Computed values

According to LDA, ordered K0.5Na0.25Li0.25AgI2 (space group P222, #16) (remark: doubtful: it includes the strain energy of another functional's geometry) has an energy of mixing from KLiAg2I4 and KNaAg2I4 in the I222 structure of 5.485 meV/atom.